Computed values

With GGA-PBEsol, we obtain for the ordered Ga0.2Al0.8N(100) surface (space group I-4, no. 82) (3.5 Å film) an electron affinity of 4.95 eV.
Calculations on a (010) film of AgOF (about 10 Å thick (on the ordered crystal's own axes), with Au for the outermost Ag) with vdW-DF-cx yield an electron affinity of 5.70 eV.
With GGA-PBEsol, we obtain for the KNaPH(11-20) surface (space group P3m1, no. 156) (7.4 Å film) an electron affinity of 2.26 eV.
Calculations on the (11-20) surface of TlMnAsI6 (space group P312) (11.0 Å film) with GGA-PBEsol yield an electron affinity of 4.18 eV.
With HISS, we obtain for a 2D form of magnesium vanadium iodide MgVI4 (space group P2/m, no. 10) (2 layers) an electron affinity of 2.67 eV.
With LDA, we obtain for the In6PSb5(100) surface (space group C2, no. 5) (6.8 Å film) an electron affinity of 4.51 eV.
Calculations on the (11-20) surface of NaBC (space group P63/mmc) (7.0 Å film) with r²SCAN+D3(BJ)-ATM yield an electron affinity of 1.78 eV.
With HISS, we obtain for the (11-20) surface of magnesium silver chloride MgAgCl3 (space group R-3, no. 148) (13.0 Å film) an electron affinity of 3.43 eV.
With HISS, we obtain for the (001) surface of indium phosphide InP (space group P4_2/mnm, no. 136) (14.6 Å film) an electron affinity of 3.99 eV. Experiment gives InP (zincblende, F-43m) an electron affinity of 4.35 eV (300 K).
Calculations on a 2D form of ordered PtSe1.5Te0.5 (space group P2/m, no. 10) (1 layer) with BEEF-vdW yield an electron affinity of 4.99 eV.
Calculations on the (010) surface of PbCd2Se3 (space group C2/c) (12.3 Å film) with HSE12 yield an electron affinity of 3.73 eV.
With HSE06+D3, we obtain for a 2D form of CaPS3 (space group R-3, no. 148) (2 layers) an electron affinity of 3.56 eV.
With optB88-vdW, we obtain for the (11-20) surface of ilmenite-type ZnSiO3 (space group R-3) (7.1 Å film) an electron affinity of 3.99 eV.
With r²SCAN+D3(BJ)-ATM, we obtain for the (100) surface of strontium ruthenium antimonide SrRuSb2 (space group P4/nmm, no. 129) (4.4 Å film) an electron affinity of 3.99 eV.
With r²SCAN+D3(BJ), we obtain for a 2D form of USeO5 (space group P2_1/m, no. 11) (1 layer) an electron affinity of 5.05 eV.
With HSE12s, we obtain for the intermetallic LiCaBi(100) surface (space group Pnma, no. 62) (11.5 Å film) an electron affinity of 2.82 eV.
Calculations on the B4PAs2Sb(11-20) surface (space group R3m, no. 160) (8.5 Å film) with GGA-PBEsol (remark: doubtful: the cell isn't fully relaxed) yield an electron affinity of 4.81 eV.
Calculations on a (010) film of Li2TlCl3 (about 8 Å thick (on the ordered crystal's own axes), with Cs for the outermost Tl) with HSE yield an electron affinity of 1.21 eV.
With HSE, we obtain for the TiSi2C3(11-20) surface (space group P3m1, no. 156) (7.8 Å film) an electron affinity of 3.70 eV.
Calculations on the SrAuSbTe3(010) surface (space group P2_1/m, no. 11) (4.4 Å film) with r²SCAN yield an electron affinity of 4.09 eV.
With r²SCAN, we obtain for the Ag2SnSTe2(100) surface (space group Cmc2_1, no. 36) (13.2 Å film) an electron affinity of 4.54 eV.
Calculations on the (11-20) surface of InAlPSb (space group P3m1) (4.2 Å film) with r²SCAN yield an electron affinity of 3.63 eV.
Calculations on the hexagonal LaH3O3(0001) surface (space group P6_3/m, no. 176) (9.5 Å film) with MS1 yield an electron affinity of 1.07 eV.
Calculations on the (10-10) surface of lead aluminum zirconium oxide PbAl2ZrO6 (space group P-3m1, no. 164) (6.0 Å film) with GGA-PBEsol yield an electron affinity of 3.23 eV.